First-principles data

low-density amorphous InGaZnO$_{4}$ (5.24 g/cm³), O atom (neighbours Ga at 1.85 Å (which has 4 O), Zn at 1.98 Å (4 O), Zn at 2.00 Å (4 O), Zn at 2.29 Å (4 O); 2.15 Å from the defect) at an O vacancy (charge +2; the missing O was bonded to 1 Ga and 2 Zn; nearest metals Zn at 1.9 Å, Zn at 2.0 Å, Ga at 2.2 Å, Zn at 3.3 Å and Ga at 3.5 Å) by LAK on r2SCAN geometries (remark: such values missed their lab check; a learned potential made the glass) -> quadrupole coupling C_Q of ¹⁷O -3.05 MHz, field-gradient asymmetry η 0.64